Task: estimate the r²SCAN result for ruthenium metal (Ru) (No. 225) (in biaxial tension in (100), equal strains in the plane, free along its normal) (remark: not checked against measurements; run without spin, though a magnetic state lies lower at the highest stress; in r2SCAN an instability sets in before the peak).
Answer: ideal biaxial strength (first peak of the true stress) 35.0 GPa, engineering biaxial strain at the peak stress 11.3 % and ratio of the ideal strength to the biaxial modulus 0.069